Within LAK ΔSCF on r²SCAN geometries, a Ga atom (neighbours O at 1.79, 1.83, 1.84 and 1.91 Å; nearest metal Ga at 3.03 Å) in non-crystalline In–Ga–Zn oxide with [In]:[Ga]:[Zn] = 1:3:6 (no defects, quench #3) (remark: not checked against measurements; a learned potential made the glass) is found to have a core-level Ga 2p binding-energy shift (relative to its element's mean in the defect-free film) of -0.15 eV.
Within HSE06, an O vacancy with added Cl near the interface of amorphous HfO2 on amorphous In2O3 (6.5 Å into the amorphous In2O3 from interface 1) (remark: one site in one model; shallow levels aren't counted) is found to have a stable charge across the gap of amorphous In2O3 of 1 e.
Within HSE06 on r²SCAN geometries, an O atom (bonded to 1 In, 1 Ga and 1 Zn at 1.86 to 2.11 Å) in InGaZnO4 in a low-density amorphous state at 5.24 g/cm³ (no defects, quench #8) (remark: such values missed their lab check; a learned potential made the glass) is found to have a quadrupole coupling C_Q of ¹⁷O of 3.33 MHz.
Within optB88-vdW//rev-vdW-DF2, the F(ads) layer on Si/Ti-terminated TiSi2(131) (C54 structure with a < b < c) (cell cross-section 1.11 nm^2) (remark: not checked against measurements) is found to have a mean formation energy per adsorbate (12.7 per nm², against F2(g)) of -3.92 eV.
Within PBEsol, adsorbed Pt cluster of size n = 2 on Ir(111) (unreacted with the surface) (remark: the same calculation in r2SCAN+rVV10 missed its lab check) is found to have an energy of the heaped or upright form less the flat-lying form of 2.54 eV.
an O vacancy near the interface of amorphous Al2O3 on amorphous InGaZn4O7 (0.7 Å into the amorphous Al2O3 from interface 1, at a site bonded to 2 Al + 1 Zn) was studied in HSE06 (remark: one site in one model; one charge is only metastable; includes a wider rearrangement of the stack; not converged with the cell's size; a lower structure may be missing; this method missed its lab check), where its transition level above valence band of amorphous Al2O3 (+2/0) equals 3.10 eV and its transition level below conduction band of amorphous Al2O3 (+2/0) equals 2.34 eV.
Within ωB97M-V//ωB97X-D3(BJ), gaseous AlH2(CF3) (name: dihydrido(trifluoromethyl)aluminium) is found to have a root-mean-square radius of the orbital emptied by vertical ionization of 1.8 Å.
Within rev-vdW-DF2, the band of the O-H stretch of OH bonded to Si (2 modes per cell) at the reacting site before the step O-H* + Si(nPr)Cl3 → O-Si(nPr)Cl2* + HCl on hydroxylated (101) face of α-cristobalite SiO2 with 4.9 OH nm⁻² present as single silanols (supercell cross-section 1.6 nm²) (remark: not checked against measurements) is found to have an infrared intensity (per cell, field normal to the surface) of 6.0 km/mol.
Within r2SCAN, 4H-SiC:Ge (P63mc, [Ge] = 1.0×10²¹ cm⁻³, 2.08% of C sites) (periodically repeated neutral dopants, k site coordinated by 4 Si, r2SCAN lattice constants of the pristine host, site symmetry 3m, no SOC) (remark: not checked against measurements; another form is close in energy, and other methods may prefer it) is found to have a shift of the valence band edge on doping (aligned at the host's cores) of 0.330 eV, a spectral weight kept by the valence band edge of 54 %, a share of the valence band edge on Ge of 18 %, a shift of the conduction band edge on doping (aligned at the host's cores) of 0.014 eV, a spectral weight kept by the conduction band edge of 98 % and a share of the conduction band edge on Ge of 1.3 %.
Within PBEsol ΔSCF on r²SCAN+rVV10 geometries, a Br atom (in Br3Hf; bonded to Hf, and to Hf of the surface; one of 2 alike) of reacted HfBr4 (split into Br3Hf (on Hf and O) and Br (on Hf)) on hydroxylated m-HfO2(-111) slab with 2.3 singly coordinated and 2.3 bridge-bonded OH groups per nm² of surface (at a coverage of 0.76/nm²) (remark: its lab check passed, but had no case like this; other products may be lower) is found to have a core-level Br 3d5/2 binding energy (from the vacuum level of the adsorbate-free surface, calibrated to one measured line) of 74.21 eV.
Within transition-state theory on RPBE//r²SCAN+rVV10, the reaction SiH4(g) → SiH3* + H* (dissociative adsorption) at the two atoms of one dimer (bare Si and bare Si) on clean strained-Si (001) surface (2×1, −3.0% in-plane strain) (periodic surface cell, 2.22 nm²) (remark: r2SCAN+rVV10 missed its lab check on barriers) is found to have a log10 of the rate of crossing the barrier in s⁻¹ (from the gas at 1 Torr, per free site, 400 °C) of -0.4, a log10 of the rate of crossing the barrier in s⁻¹ (from the gas at 1 Torr, per free site, 600 °C) of 0.4, a log10 of the rate of crossing the barrier in s⁻¹ (from the gas at 1 Torr, per free site, 800 °C) of 1.0 and a log10 of the rate of crossing the barrier in s⁻¹ (from the gas at 1 Torr, per free site, 1000 °C) of 1.4.
Within r2SCAN, an O atom (bonded to 3 In and 1 Zn; 3.14 Å from the defect) at interstitial H (charge -1; as a hydroxyl; nearest metals In at 2.5 Å, In at 2.6 Å, In at 2.8 Å, In at 2.8 Å and Zn at 3.4 Å) in non-crystalline In–Ga–Zn oxide with [In]:[Ga]:[Zn] = 10:1:1 (remark: such values missed their lab check; a learned potential made the glass; it may ionize in a larger cell; metals trap two of the electrons, and in HSE06 such forms are almost never as stable as charge +1) is found to have a quadrupole coupling C_Q of ¹⁷O of 2.12 MHz and a field-gradient asymmetry η of 0.78.
Within LDA, charge-compensated Cr-doped tetragonal ZrO2 (P42/nmc) with Cr on 6.25% of cation sites and vacancies on 1.56% of O sites (zero external stress, random alloy modelled by one Zr30Cr2O63 SQS) (remark: the same calculation in r2SCAN+rVV10 missed its lab check) is found to have a mean static permittivity (at fixed strain) of 40.7, a lowest principal static permittivity (at fixed strain) of 20.7, a middle principal static permittivity (at fixed strain) of 48.5 and a highest principal static permittivity (at fixed strain) of 52.8.
Silicon incorporated on the molybdenum sublattice (Si(Mo)) in molybdenum mononitride (MoN) in #62 (chemical-potential range limited by precipitation of the pure elements or by vacancies forming spontaneously, without other compounds as competing phases) was studied in PBEsol on r²SCAN geometries (remark: not checked against measurements; the perfect host can distort, which makes this less sure; may not be converged with the cell's size), where its solution energy (Mo-rich, Si from bulk Si) equals 1.59 eV and its solution energy (N-rich, Si from bulk Si) equals 0.52 eV.
Within rev-vdW-DF2, the reaction NiCp2* → Ni(Cp)* + (Cp)* on Ni-terminated δ-Ni2Si(100) (axes b < a < c) precovered with 6.4 CH3 per nm² (1.57 nm² cell) (remark: a lower path may have been missed; DFT didn't follow the whole path) is found to have a Ni-C distance in the transition state (breaking bond) of 2.55 Å, a magnitude of the transition state's imaginary frequency (rigid slab) of 54 cm-1, a net Bader charge on the adsorbate in the transition state of 0.05 e and a zero-point correction to the forward barrier of -0.04 eV.
The reaction SbH3(g) → SbH2* + H* (dissociative adsorption) at two bonded surface atoms (bare Ge and bare Ge) on otherwise H-terminated Ge(110) (periodic surface cell, 1.36 nm²) was studied in rev-vdW-DF2//r²SCAN+rVV10 (remark: r2SCAN+rVV10 missed its lab check on barriers), where its activation barrier (from the adsorbed state) equals 0.59 eV, its transition-state energy (relative to the separated reactants) equals 0.07 eV and its reverse barrier equals 1.73 eV.
GaN (wurtzite), Sc content 16.7% of all cation sites, adjacent basal planes filled in turn by Sc (no external stress, supercell composition Ga40Sc8N48) was studied in r2SCAN (remark: not checked against measurements), where its static permittivity perpendicular to c (at fixed strain) equals 10.37 and its static permittivity along c (at fixed strain) equals 11.23.
hcp caesium (r2SCAN-relaxed structure) was studied in PBEsol + Boltzmann transport with a constant mean free path (remark: not checked against measurements), where its transverse orbital magnetoresistance Δρ/ρ (averaged over three axes, with field times mean free path at 100 T nm) equals 0.30 %, its transverse orbital magnetoresistance Δρ/ρ (averaged over three axes, with field times mean free path at 1000 T nm) equals 6.5 %, its longitudinal orbital magnetoresistance Δρ/ρ (averaged over three axes, with field times mean free path at 100 T nm) equals 0.11 % and its longitudinal orbital magnetoresistance Δρ/ρ (averaged over three axes, with field times mean free path at 1000 T nm) equals 2.2 %.
Within PBE0-D3(BJ), the gas-phase reaction WCl → W + Cl is found to have a W-Cl distance to the leaving ligand in the reactant of 2.264 Å, a total Wiberg-Mayer bond order to the leaving ligand of 1.00, a relaxed force constant of the bond that breaks of 256 N/m, a Bader charge on the leaving ligand in the reactant of -0.60 e and an electronic dissociation energy to unrelaxed fragments of 402 kJ/mol.
Within LAK on r²SCAN geometries, a Zn atom (bonded to 4 O; 3.63 Å from the defect) at interstitial H (charge -1; as H on metal; nearest metals Zn at 1.7 Å, In at 1.9 Å, Zn at 2.6 Å, Zn at 2.8 Å and Zn at 3.2 Å) in a-InZnO (In:Zn = 1:3) (remark: such values missed their lab check; a learned potential made the glass; usually not the lowest form at this charge) is found to have a quadrupole coupling C_Q of ⁶⁷Zn of -27.0 MHz.
the H-loss channel forming RuHCl⁻ in DEA to gaseous RuH2Cl was studied in ωB97M-V//ωB97X-D3(BJ) (remark: not checked against measurements; a species has a lower, rearranged form), where its thermochemical threshold energy at 0 K equals 0.21 eV.
Within RPBE ΔSCF on r²SCAN+rVV10 geometries, an Al atom (in CH3Al; bonded to C, and to O and 2 Ru of the surface) of reacted AlHMe2 (split into CH4Al (on O and Ru) and CH3 (on Ru)) on (2×2)-O_hcp/Ru(0001) at θ_O = 0.25 (at a coverage of 0.99/nm²) (remark: its lab check passed, but had no case like this; its calibration, in a metal, may not carry over; other products may be lower) is found to have a core-level Al 2p3/2 binding energy (from the Fermi level, calibrated to one measured line) of 73.09 eV.
Within transition-state theory on RPBE//r²SCAN+rVV10, the etch step (*N)2(*NH)SiCl + HF(g) → (*N)2(*NH)SiF + HCl(g) (HF replacing Cl) on β-phase Si3N4 (0001) surface functionalized with NH2 at 6.0 groups/nm² and NH at 6.0 groups/nm² (supercell cross-section 1.50 nm²) (remark: r2SCAN+rVV10 missed its lab check on barriers) is found to have a log10 of the rate of crossing the barrier in s⁻¹ (from the gas at 1 Torr, per free site, 25 °C) of -14.7, a log10 of the rate of crossing the barrier in s⁻¹ (from the gas at 1 Torr, per free site, 250 °C) of -7.0, a log10 of the rate of crossing the barrier in s⁻¹ (from the gas at 1 Torr, per free site, 600 °C) of -2.8, a log10 of the rate constant of crossing the barrier in s⁻¹ (from the adsorbed state, 25 °C) of -8.8 and a log10 of the rate constant of crossing the barrier in s⁻¹ (from the adsorbed state, 250 °C) of 0.5.
Bis(cyclopentadienyl)ruthenium adsorbed on Cu2O(100) surface bearing 5.6 bridging OH groups per nm², representing the native oxide of copper (A = 1.43 nm², P = 10 Pa) was studied in transition-state theory on optB88-vdW//r²SCAN+rVV10 (remark: not checked against measurements), where its log10 of the equilibrium fractional coverage by the intact molecule, ignoring reactions (250 °C) equals -4.9.
Within r2SCAN, an ordered alloy with Be on 1 of 8 Ga sites in GaAs in F-43m (neutral Ga7BeAs8 cell of symmetry F-43m, in tension along [111], other stresses relaxed) is found to have a volume change (at 1% tensile strain) of 0.6 %, a volume change (at 2.5% tensile strain) of 1.4 %, a volume change (at 5% tensile strain) of 2.9 %, a volume change (at 7.5% tensile strain) of 4.5 %, a volume change (at 10% tensile strain) of 6.4 % and a volume change (at 12.5% tensile strain) of 8.4 %.
Within PBEsol, rutile TiO2 with 2 Al for Ti and 1 O vacancy in 16 formula units (lowest arrangement found, (101) film at -2% biaxial strain, space group P1, the ideal rutile cell's axes) (remark: the same calculation in PBEsol on the r2SCAN+rVV10 structure missed its lab check; the rutile cell can't hold a distortion that may lower it; for one orientation of the dopants) is found to have an optical permittivity along a of 6.33, an optical permittivity along b of 6.27 and an optical permittivity along c of 7.64.
the gas-phase dissociation GeFBr3⁻ → GeBr3 + F⁻ was studied in ωB97M-V//ωB97X-D3(BJ) (remark: not checked against measurements), where its dissociation energy at 0 K equals 3.81 eV.
interstitial O in amorphous Ga-Zn-O with an Ga/Zn atomic ratio of 5/1 (at a site where it rests at charge 0 as a peroxide ion, with O bonded to Ga at 1.90 Å, and O bonded to Ga at 1.92 Å, Ga at 2.01 Å) was studied in r2SCAN (remark: a learned potential made the glass; not checked against measurements, and a related check on crystals missed; the RPA puts such levels lower in energy; one site in one model), where its transition level below conduction band (0/-2) equals 1.42 eV.
Within r²SCAN+rVV10 with PBEsol's Born charges and ε∞, anatase TiO2:In,Li (2 In replacing Ti, 2 interstitial Li, 8-formula-unit cell) (most stable configuration found, cell and ions fully relaxed, P1 symmetry, ideal anatase axes (a ≤ b), single-domain response at fixed strain, T = 0 K) (remark: this method missed its lab check) is found to have a lowest principal static permittivity of 17.2, a middle principal static permittivity of 27.3 and a highest principal static permittivity of 36.9.
Within optB88-vdW//rev-vdW-DF2, the reaction H2O* + Cl* → HCl* + OH* on Si-terminated CoSi2(111) (remark: not checked against measurements) is found to have a reaction energy (each species adsorbed separately) of 0.27 eV.
gaseous Rh(NMe2)2 (name: bis(dimethylamido)rhodium) was studied in r²SCAN-D4//ωB97X-D3(BJ) (remark: not checked against measurements), where its vertical ionization energy equals 6.64 eV and its vertical electron affinity equals 0.93 eV.
ThSi2-type barium digermanide (r2SCAN-relaxed structure) was studied in r²SCAN + SOC + Boltzmann transport with a constant mean free path (remark: the same calculation in r2SCAN missed its lab check), where its ordinary weak-field Hall coefficient at 295 K (negative if electron-like) (field along a) equals 0.638 ×10⁻¹⁰ m³/C, its ordinary weak-field Hall coefficient at 295 K (negative if electron-like) (field along c) equals 6.70 ×10⁻¹⁰ m³/C and its ordinary weak-field Hall coefficient at 295 K (negative if electron-like) (averaged over directions) equals 2.66 ×10⁻¹⁰ m³/C.